Simulation summary

When an O atom (bonded to 2 In and 1 Ga; 3.97 Å from the defect) at an O vacancy holding one H (charge -1; as H on metal; the missing O was bonded to 1 In and 2 Ga; nearest metals In at 1.9 Å, Ga at 2.0 Å, Ga at 2.8 Å, Ga at 3.5 Å and Ga at 3.6 Å) in amorphous In-Ga oxide (In:Ga = 1:5) is calculated with r2SCAN (remark: not checked against measurements; a learned potential made the glass; it may ionize in a larger cell; metals trap two of the electrons, and in HSE06 such forms are almost never as stable as charge +1; without the cell's charged background, about 0.2 eV higher per unit of positive charge; with the core hole its sign may differ), the initial-state O 1s core-level shift (CLS) from the mean O binding energy in the defect-free film is -0.12 eV and the O 1s BE shift (initial state only, same atom, defective minus pristine) is -0.12 eV. When (0001)-oriented wurtzite AlN between short-circuited oxygen-terminated RuO2(101) electrodes (8 cation planes thick, rutile RuO2 strained to fit the film, single domain, polarized from bottom to top, with one N moved from the film's outermost layer into the electrode at the bottom interface, one per 50 Å², neutral cell) is calculated with RPBE on r2SCAN+rVV10 geometries (remark: not checked against measurements; an electrode reconstructed; the vacancy moved or changed its form; the defect may be spread over several sites), the energy to transfer that N atom into the electrode is -0.94 eV. We ran ωB97X-D3(BJ) on the vapor-phase ligand metathesis of Al(C2H5)2F with Zn(C2H5)2 giving Al(C2H5)3 and Zn(C2H5)F and found that its length of the reacting Al–F bond in the first reactant is 1.67 Å, its Mayer bond order (MBO) of the reactive Al–F bond in the first reactant is 1.06, its Hirshfeld charge of Al in the first reactant is 0.63 e, its length of the zinc–carbon bond that reacts in the second reactant is 1.96 Å, its Mayer bond order (MBO) of the reactive Zn–C bond in the second reactant is 0.97 and its Hirshfeld partial charge on the Zn atom of the second reactant is 0.48 e. We ran LAK on r2SCAN geometries on an In atom (bonded to 5 O; 3.69 Å from the defect) at interstitial H (charge -1; as H on metal; nearest metals Ga at 1.7 Å, Zn at 2.2 Å, In at 2.2 Å, Zn at 2.8 Å and In at 3.1 Å) in amorphous indium gallium zinc oxide with an atomic ratio of In:Ga:Zn = 1:1:2 (remark: such values missed their lab check, which had only other elements; a learned potential made the glass; usually not the lowest form at this charge) and found that its quadrupole coupling constant C_Q of ¹¹⁵In is 266 MHz. We ran LAK on r2SCAN geometries on an In atom (bonded to 5 O; 2.90 Å from the defect) at interstitial H (charge +1; as a hydroxyl; nearest metals Zn at 2.3 Å, Zn at 2.3 Å, Zn at 2.6 Å, Zn at 2.6 Å and Zn at 2.7 Å) in amorphous In-Zn-O with In:Zn = 1:5 (remark: such values missed their lab check, which had only other elements; a learned potential made the glass) and found that its quadrupole coupling constant C_Q of ¹¹⁵In is 190 MHz. We ran r2SCAN+rVV10 on the reaction O-H* + [Cu(iPr-amd)]2 → O-Cu2(iPr-amd)* + HiPr-amd (first ligand exchange; iPr-amd = N,N'-diisopropylacetamidinato) on α-cristobalite SiO2(101) surface with 4.9 single silanol groups/nm² (simulation cell of area 1.63 nm²) and found that its zero-point vibrational energy (ZPVE) correction to the barrier from the adsorbed state is -0.10 eV, its zero-point vibrational energy (ZPVE) correction to the transition state energy with respect to the isolated reactants is -0.10 eV, its ZPE correction to the pre-reaction adsorption energy is 0.00 eV and its ZPE(separated products) − ZPE(separated reactants) is 0.02 eV. When the mean spectrum of 64 random O atoms in amorphous In-Ga-O with In:Ga = 1:2 (pristine, broadened by 1 eV, energies aligned to the experimental peak of ZnO) is calculated with LAK with a full core hole on r2SCAN geometries (remark: such values missed their lab check; a learned potential made the glass), the oxygen K-edge XAS onset (0.25 Mb cross-section threshold) is 532.20 eV, the spectral centroid E_c of the oxygen K-edge absorption in the range 528 to 548 eV is 538.65 eV and the energy of the absorption maximum in the single-peaked O K-edge spectrum is 534.3 eV. We ran PBE0-D3(BJ)/SMD//B3LYP-D4 on water attack on cluster-modeled AlN (Al(OH)2(H2O)-NH2) with Al-N bond rupture in aqueous solution (hydrolysis in pure water, 3 additional explicit water molecules) (remark: this method missed its lab check; the change with temperature is unreliable; the metal has fewer neighbors than in many solids, so may react far more easily than its film; the metal may hold too few waters; ωB97M-V's barriers on metals are below measured ones) and found that its log10 of the pseudo-first-order Eyring rate constant per bond in s⁻¹ at 80 °C in pure water is 6.9 and its log10 of the pseudo-first-order Eyring rate constant per bond in s⁻¹ at 160 °C in pure water is 6.6. When SiH(CH3)3 on the (111) surface of iridium precovered with 7.8 silicon atoms per nm² (A = 1.03 nm²) is calculated with rev-vdW-DF2 (remark: this method missed its lab check on clean surfaces; it may split as it lands), the adsorption energy relative to that on the clean surface (positive = destabilized) is 0.04 eV. We ran ωB97M-V/SMD//B3LYP-D4 on Si–O bond cleavage in SiF3-OHf(OH)3 (hafnium silicate cluster model) by HF2⁻ in aqueous solution (3 added explicit waters, c(etchant) = 1 mol/L, along the associative path) (remark: this method missed its lab check; includes the metal's uptake of water; the metal may hold too few waters; forms with a further bridge, which can be much lower, were left out) and found that its electronic energy of the pre-reaction complex with respect to the separated reactants is -133.6 kJ/mol, its TS1 electronic energy relative to the free reactants (Si-F bond forms) is -125.4 kJ/mol, its E_el(INT1, adduct) − E_el(separated reactants) is -165.1 kJ/mol, its relative electronic energy of TS2 (Si-F forming and H transfer) vs. separated reactants is -115.8 kJ/mol, its E_el(INT2, adduct) − E_el(separated reactants) is -166.3 kJ/mol and its ΔE(TS3) vs. separated reactants (2 H transfers) is -131.7 kJ/mol. We ran TASK on interstitial H near the interface of amorphous Al2O3 on monolayer MoS2 (5.7 Å into the amorphous Al2O3 from interface 2, bonded to 1 O at charge +1, bonded to 2 Al at charge -1) (remark: one site in one model; one charge is only metastable; its depth differs with its charge; the same calculation in HSE06 missed its lab check) and found that its CTL (+1/0) referenced to the VBM of single-layer MoS2 is 4.20 eV and its CTL (+1/-1) referenced to the VBM of single-layer MoS2 is 2.01 eV. When the elementary step NH3* + * → NH2* + H* on Mo5Si3(110) with Si termination is calculated with rev-vdW-DF2, the r(N···H) of the scissile bond in the transition structure is 1.44 Å, the rigid-slab imaginary frequency at the first-order saddle point, given as a positive number is 1220 1/cm, the Bader charge on the adsorbate in the transition state (net) is -0.25 e and the ΔE_ZPE‡ for the forward reaction is -0.15 eV. When the product complex of the gas-phase abstraction Cu(Me-amd) + O → Cu(CH3NC(CH3)NCH2) + OH (triplet; Me-amd: N,N'-dimethylacetamidinate) is calculated with r2SCAN-D4//ωB97X-D3(BJ) (remark: not checked against measurements), the relative enthalpy at 298 K (vs. separated reactants) is -421.4 kJ/mol. When gaseous Ge2H4 (name: digermene) is calculated with binary-encounter-Bethe (BEB) theory on G0W0 levels//ωB97X-D3(BJ) (remark: not checked against measurements), the rate coefficient for ionization by electron impact (Maxwell–Boltzmann distribution, k_BT_e = 2 eV) is 8.9e-16 m³/s, the rate coefficient for ionization by electron impact (Maxwell–Boltzmann distribution, k_BT_e = 3 eV) is 5e-15 m³/s, the rate coefficient for ionization by electron impact (Maxwell–Boltzmann distribution, k_BT_e = 5 eV) is 2.4e-14 m³/s and the rate coefficient for ionization by electron impact (Maxwell–Boltzmann distribution, k_BT_e = 10 eV) is 9.6e-14 m³/s. We ran ωB97M-V without VV10//ωB97X-D3(BJ) on gaseous LaCl2(OtBu) (name: (tert-butoxo)dichlorolanthanum) (remark: not checked against measurements) and found that its rotationally averaged electronic polarisability in the static limit is 19.0 Å3. When arsenic-site selenium complexed with a gallium vacancy (SeAs–VGa) in cubic GaAs (charge 0, spin 1, about Cs symmetry, nucleus: As with 4 Ga at 2.45 to 2.47 Å, 4.06 Å from the atom with the most spin, mean of 2 alike) is calculated with PBEsol on HSE06 geometries (remark: the ground state is unsure), the eQV_zz/h at the ⁷⁵As nucleus is 7.14 MHz and the spin-up minus spin-down electron count in the atom's Voronoi cell is 0.042 electrons. We ran PBEsol on polar orthorhombic (Pca21) Hf0.5Zr0.5O2 with Al on 12.5% of the cation sites and compensating vacancies on 3.12% of the O sites (clamped to the polar phase's (001) plane at -2% biaxial strain, in its own lowest orientation, one quasi-random Hf14Zr14Al4O62 cell) (remark: not checked against measurements) and found that its shortest pseudocubic lattice parameter is 4.895 Å, its intermediate pseudo-cubic cell parameter is 5.113 Å and its longest edge of the pseudocubic cell is 5.215 Å. We ran RPBE//rev-vdW-DF2 on the reaction AlH(CH3)2* → AlH(CH3)* + CH3* on Al/Ir-terminated IrAl(110) precovered with 7.8 CH3 per nm² (A = 1.02 nm²) (remark: an adsorbed state may be short-lived; the saddle has no imaginary mode on a rigid slab; the surface itself rearranges; the layer rearranges into a higher form than its reference, and a lower one may exist; the reactant is unbound in this method, so this means little) and found that its reaction barrier measured from the adsorbed reactant is 2.60 eV. When the TS1 structure on the aqueous-phase pathway for Si–Ge scission of SiH2(GeH3)-GeH3 (a molecular model of SiGe) by the HF2⁻ anion (1 further explicit water, etchant at 1 mol/L, associative path; at this point: Si-F forms) is calculated with ωB97M-V/SMD//B3LYP-D4, the Si–Ge(leaving group) Wiberg bond index is 0.98, the intrinsic atomic orbital partial charge on the central silicon atom is 0.46 e, the charge of the departing Ge atom in the intrinsic atomic orbital basis is 0.21 e and the Si-F Wiberg bond order (forming bond) is 0.15. We ran r2SCAN on O on N's site next to a vacancy of Ga in wurtzite GaN (space group P63mc) (net spin 2 μB at charge 0 and 1 μB at charge -1) (remark: the spin is unsure; such values missed their lab check) and found that its PL band width W(0 K) for electron capture by the 0 state is 0.32 eV and its emission FWHM at 0 K for hole capture in charge state -1 is 0.33 eV. We ran r2SCAN-D4/SMD//B3LYP-D4 on the aqueous cleavage of the Si-O bond of Si(OH)F2-OSiH3 (a cluster model of SiO2) by acid hydrolysis with H3O⁺ (no further explicit waters, etchant at 1 mol/L, associative path) (remark: this method missed its lab check; with so few waters the barrier may be far off) and found that its activation free energy at 25 °C (largest rise from the reactants or any earlier minimum) is 96.8 kJ/mol and its common logarithm of the transition-state theory (TST) rate per bond per second in 1 molar etchant at 25 °C is -4.2. We ran RPBE on r2SCAN+rVV10 geometries on one Pb atom on free-standing monolayer h-BN with a six-atom hole (one ring) (remark: not checked against measurements; leaving the opening costs more) and found that its energy barrier for passing through the monolayer from the landing site is 0.09 eV. When the etch step CF4(g) → CF3 (on 1 Ag) + F (on 3 Ag) (CF4 breaking its C-F bond) on bare Ag(111) (1.15 nm² cell) is calculated with RPBE//r2SCAN+rVV10 (remark: not checked against measurements), the pre-reaction adsorption energy, negative for a bound state is 0.15 eV and the reaction energy relative to the separated reactants is 1.35 eV. When H loss from adsorbed CCHCHCHC to give CCHCHCC* and H* on Al/Co-terminated CoAl(110) with 13.2 atoms/nm² of predeposited Al (A = 0.91 nm²) is calculated with optB88-vdW//rev-vdW-DF2 (remark: the same calculation in rev-vdW-DF2 missed its lab check on clean surfaces' barriers; the surface itself rearranges), the reaction barrier measured from the adsorbed reactant is 1.38 eV, the reverse barrier height, E_b,rev, from products at infinite separation on the surface is 1.07 eV and the ΔE_TS relative to the clean surface (gas-phase reference for both) is 0.43 eV. When the reaction Co(acac)2* → Co(CH3C(O)CHC(CH2)O)(acac)* + H* on Co/Si-terminated CoSi(100) precovered with 14.1 Si per nm² (1.56 nm² cell, acac: acetylacetonate) is calculated with harmonic transition-state theory on RPBE//rev-vdW-DF2 (remark: the surface itself rearranges; may be too fast, as any rise to the separated fragments isn't counted), the log10 of the reactive sticking coefficient at 300 °C is -21.0. We ran r2SCAN+rVV10 on monolayer H-MoTe2 on a polar monolayer of α-In2Se3 (2×2 on √3×√3 cells, rotated by 30°, the polar layer strained to fit) (remark: not checked against measurements) and found that its magnitude of the electrostatic potential step across a lone α-In2Se3 layer on this lattice is 1.337 V. We ran PBEsol on rescaled r2SCAN geometries on an added carbon atom in amorphous Ru80P20 (in one cell, highest saddle point of the easiest endless diffusion path, with Ru neighbours at 1.87, 1.88, 2.03 and 2.05 Å, ZPE neglected) (remark: not checked against measurements; for H in metallic glasses such barriers are mostly above the measured ones; a learned potential made the glass) and found that its E_a,perm per atom (diamond reference) is 1.93 eV and its diffusion activation energy is 1.38 eV. We ran DD-r2SCAN on nitrogen-site oxygen complexed with aluminum-site titanium (ON–TiAl) in wurtzite AlN (space group P63mc, no. 186) (ground-state configuration in each charge state) (remark: not checked against measurements) and found that its trace of the relaxation volume tensor for q = -1, E_F at the VBM is 7.6 Å3, its defect relaxation volume in charge state -1 at E_F = E_CBM is 0.6 Å3, its sensitivity of the defect formation energy to biaxial tensile strain in the (001) plane, charge state -1, electron chemical potential at the VBM is -313 meV/%, its strain derivative of the defect formation energy for uniaxial stress along [100] (tensile strain positive), charge state -1, E_F at the VBM, minimum over defect orientations is -114 meV/% and its strain coefficient of the formation energy (tension positive) for uniaxial loading along [100] with free lateral relaxation, most positive over orientations, charge -1, Fermi level at E_V is -109 meV/%. When ZrCp(NMe2)3 adsorbed on bare bixbyite Y2O3(111) (adsorbed as the whole molecule, 0.52 per square nanometre) is calculated with r2SCAN+rVV10 (remark: not checked against measurements), the adsorbate binding energy E_b (more negative = stronger binding) is -2.93 eV. When zinc-site copper complexed with zinc-site lithium (CuZn–LiZn) in wurtzite ZnO (charge 0, spin 1, about Cs symmetry, nucleus: Zn with 4 O at 1.96 to 2.01 Å, 3.3 Å from the atom with the most spin, mean of 2 alike) is calculated with r2SCAN on HSE06 geometries, the C_Q(⁶⁷Zn) is 7.58 MHz and the spin-up minus spin-down electron count in the atom's Voronoi cell is 0.004 electrons. When an H on metal at an O vacancy holding one H (charge -1; with two electrons trapped on metals) in amorphous In-Zn-O with In:Zn = 5:1 is calculated with HSE06 on r2SCAN geometries (remark: such values missed their lab check, which had only other elements; a learned potential made the glass; most sites may ionize in a larger cell; some sites aren't minima in HSE06; most sites are probably less stable than at charge +1), the ²H quadrupole coupling e²qQ/h (C_Q), average magnitude over 13 sites is 0.053 MHz, the min abs(C_Q) for ²H over 13 sites is 0.022 MHz, the largest absolute ²H quadrupole coupling constant C_Q among 13 sites is 0.078 MHz and the ²H NQCC (C_Q) magnitude scatter (1σ, N = 13 sites) is 0.019 MHz. We ran r2SCAN+rVV10 on Mo_4 on clean monoclinic WO3(001) (lowest in energy among the flat-lying isomers) (remark: an atom lies within the surface) and found that its shortest Mo-Mo distance in the cluster is 2.39 Å, its shortest distance to a surface O atom is 1.96 Å, its q_B(cluster) is 4.34 e, its cluster net spin magnetic moment from Hirshfeld analysis is 0.1 μ_B and its E_adh (vs. isolated cluster at its as-adsorbed geometry, positive if bound) is 10.53 eV.